## gaseous Al(vinyl)2, name: divinylaluminium
G0W0@ωB97X-D3(BJ)//ωB97X-D3(BJ) results
remark: not checked against measurements
binding energy of the occupied level numbered 1 from the HOMO, degenerate sets counted once: 7.6 eV
binding energy of the occupied level numbered 2 from the HOMO, degenerate sets counted once: 10.1 eV
binding energy of the occupied level numbered 3 from the HOMO, degenerate sets counted once: 10.2 eV
binding energy of the occupied level numbered 4 from the HOMO, degenerate sets counted once: 10.4 eV
binding energy of the occupied level numbered 5 from the HOMO, degenerate sets counted once: 10.5 eV
binding energy of the occupied level numbered 6 from the HOMO, degenerate sets counted once: 12.0 eV

## a-Ga-Zn-O (cation ratio Ga:Zn = 1:1), Zn atom (bonded to 4 O at 1.91 to 2.11 Å) (the higher in coupling of 2 such), defect-free quenched configuration #7
r2SCAN with semicore states results
remark: such values missed their lab check; a learned potential made the glass
⁶⁷Zn quadrupolar coupling constant C_Q: 39.9 MHz

## near-interface V_Ga-H defect in an Al2SiO5/GaN(0001) stack, d = 3.5 Å into GaN, interface 1: Ga-polar GaN(0001)/Al2SiO5
HISS results
remark: one site in one model; the same calculation in HSE06 missed its lab check
E(-1/-2) − EV, with EV of GaN: 2.35 eV

## normal As-As bond close to the interface between Al2O3 and the As-terminated GaAs(001) surface, 1.0 Å into the GaAs from interface 1, the upper As-terminated (001) face of GaAs against Al2O3, total charge 0, reaction: As-As + NH3 → As-NH2 + H-As
HISS results
remark: one path at one site in one model; the products have a lower arrangement; not checked against measurements
formation energy of the final state from the neutral site and gas-phase NH3: 1.52 eV